DFT results

With DFT-PBEsol, we obtain for trimagnesium diphosphide(111) (Pn-3m, no. 224) (10.4 Å thick film) a VBM depth below vacuum of 4.4 eV.
With DFT-PBEsol, we obtain for the (101) surface of NiO (P42/mmc) (9.7 Å film) a γ_surf of 1.2 J/m^2.
With DFT (r2SCAN), we obtain for Sc3In2Ga3BAl3N12 (P3) a me* of 0.26 m_e.
With DFT-PBEsol, we obtain for ordered AlP₀.₅As₀.₅(11-20) (R3m, no. 160) (7.9 Å thick film) a mean nearest-neighbour distance of 2.365 Å, a slab thickness between the outermost nuclei of 6.582 Å and a minimum distance between any two atoms of 2.327 Å.